Calculated properties

melt-quenched amorphous InGaZnO4 (quench rate 3 K/ps), In atom (bonded to 6 O at 2.12 to 2.27 Å), sample 3, generated by quenching, no defect introduced
functional: LAK on r2SCAN geometries
remark: such values missed their lab check, which had only other elements; a learned potential made the glass
nuclear quadrupole interaction constant C_Q(¹¹⁵In): 119 MHz